{"formula": "amorphous indium gallium oxide with an atomic In:Ga ratio of 3:1", "case": "In atom (neighbours O at 2.09, 2.16, 2.18, 2.21 and 2.29 Å; H at 1.92 Å; nearest metal In at 3.15 Å; 1.92 Å from the defect) at an O vacancy holding two H (charge +2; as one H on metal and a hydroxyl; the missing O was bonded to 3 In and 1 Ga; nearest metals In at 2.1 Å, Ga at 2.2 Å, In at 2.2 Å, In at 2.5 Å and In at 3.4 Å)", "xc": "r2SCAN ΔSCF", "remark": "not checked against measurements; a learned potential made the glass; without the cell's charged background, about 0.2 eV higher per unit of positive charge", "E_B(In 3d) − ⟨E_B(In 3d, defect-free film)⟩ [eV]": 0.02}
{"formula": "Cu2O(111) (clean surface)", "case": "C atom (bonded to 2 C and N) of intact adsorbed aniline, coverage 0.81 per nm²", "xc": "r2SCAN ΔSCF on r2SCAN+rVV10 geometries", "remark": "not checked against measurements; another termination may be more stable; the surface is metastable, as it has a lower form; includes a rearrangement of the slab; less sure, as electrons probably drifted into a level that the hole pulls down", "C 1s binding energy minus that of C attached to N and 2 C in gas-phase C₆H₅NH₂ [eV]": -0.21, "final-state (screening) part of the C 1s shift (relative to C bonded to N and 2 C in gaseous aniline) [eV]": -1.78}
{"formula": "grain-boundary diffusion of interstitial H along the Σ5 (310)[001] STGB of CsCl-type RuAl", "xc": "DFT (r2SCAN)", "remark": "not checked against measurements", "activation energy for migration along [001] [eV]": 0.37, "activation energy for migration along [1-30] [eV]": 0.73, "migration barrier along the easiest direction, referenced to bulk [eV]": 0.18, "migration barrier in the easiest direction minus the bulk's, plus the segregation energy [eV]": -0.27}
{"formula": "platinum dialuminide", "sg": "Fm-3m", "case": "vacancy-mediated migration of Mn, on Al's site, paired with a vacancy of Al", "xc": "RPBE on r2SCAN geometries", "remark": "not checked against measurements", "vacancy–solute binding energy, positive for attraction [eV]": -0.01}
{"formula": "Hf0.5Zr0.5O2 in the antipolar Pbca structure, dual-substituted on the cation sublattice with 12.5% Sc and 6.25% W", "case": "stress-free, one quasi-random Hf13Zr13Sc4W2O64 cell", "xc": "r2SCAN+rVV10", "average Bader charge of Sc [e]": 2.14, "average Bader charge of Hf [e]": 2.73, "average Bader charge of Zr [e]": 2.69, "average Bader charge of W [e]": 3.14, "average Bader charge of O [e]": -1.33}
{"formula": "AlP:Be (F-43m, N_Be = 3.8×10²⁰ cm⁻³, 1.56% of Al sites)", "case": "periodic array of neutral dopants, at the undoped r2SCAN lattice, no spin-orbit coupling", "xc": "TASK on r2SCAN geometries", "remark": "the same calculation in HSE06 missed its lab check", "computed change in the gap between the host-like VBM and CBM on doping [eV]": -0.029}
{"formula": "niobium", "sg": "Im-3m", "case": "unsupported (111) film with a thickness of 1.82 nm, made, 19 atomic layers", "xc": "RPBE on rescaled r2SCAN geometries", "remark": "functionals differ widely on its moments", "maximum atomic magnetic moment [μ_B]": 0.00}
{"formula": "diamond (carbon)", "case": "substitutional Nb (Nb_C), charge 0, spin 1/2, about D2d symmetry, nucleus: C with 3 C at 1.49 to 1.50 Å and 1 Nb at 1.89 Å, 1.89 Å from the atom with the most spin, mean of 4 alike", "xc": "hybrid DFT (HSE06)", "¹³C Fermi contact term a [MHz]": -12.6, "b(¹³C) (where A∥ = a + 2b) [MHz]": -0.65, "atomic spin population (Voronoi partitioning) [electrons]": 0.022, "spin-up minus spin-down s occupation in the atom's PAW sphere [electrons]": -0.002, "p-projected spin magnetization within the atom's PAW sphere [electrons]": -0.012}
{"formula": "aqueous H2O2 etch step on an oxidized Sn nitride surface (cluster SnF3-NHSn(OH)3, Sn-N bond broken, O-O bond kept)", "case": "3 further explicit waters, etchant at 1 mol/L, a path on which the metal first binds the new group", "xc": "PBE0-D3(BJ)/SMD//B3LYP-D4", "remark": "this method missed its lab check; the metal has fewer neighbors than in many solids, so may react far more easily than its film; the metal may hold too few waters; ωB97M-V's barriers on metals are below measured ones; forms with a further bridge, which can be much lower, were left out", "ΔG‡(25 °C, largest rise from reactants or any earlier minimum) [kJ/mol]": 85.0, "base-10 logarithm of the per-bond Eyring rate in s⁻¹ at 25 °C and an etchant concentration of 1 mol L⁻¹": -2.1}
{"formula": "(101)-oriented alpha-cristobalite SiO2 with a silanol number of 4.9 OH/nm2 (all single silanols)", "case": "reaction O-H* + GeH4 → O-GeH3* + H2 (first ligand exchange), 1.63 nm² cell", "xc": "transition-state theory on r2SCAN+rVV10", "remark": "this method missed its lab check on barriers", "log10(k/s⁻¹) from the adsorbed state at 300 °C": -4.8, "log10(k/s⁻¹) from the adsorbed state at 400 °C": -2.4}
{"formula": "t-phase ZrO2 (space group P42/nmc) with 6.25 cation% Ce", "case": "clamped to the polar phase's (111) plane at +1% biaxial strain, in its own lowest orientation, one quasi-random Zr30Ce2O64 cell", "xc": "HSE06 on r2SCAN+rVV10 geometries", "remark": "not checked against measurements", "highest occupied level relative to that of the polar Pca2_1 film, aligned at the anions [eV]": -0.19, "E_CBM − E_CBM(polar Pca21 film), aligned at the anions [eV]": 0.10}
{"formula": "amorphous multicomponent oxide with In, Ga and Zn cations in a mole ratio of 1:1:4", "case": "In atom (bonded to 5 O at 2.08 to 2.22 Å), defect-free, quenched sample 5", "xc": "HSE06 on r2SCAN geometries", "remark": "such values missed their lab check, which had only other elements; a learned potential made the glass", "C_Q(¹¹⁵In) [MHz]": -220}